Simulation summary

r²SCAN predicts that Zn₂SiGeP₂Sb₂ (space group P1) (1:1 superlattice) has a volume of 23.3 Å³/atom.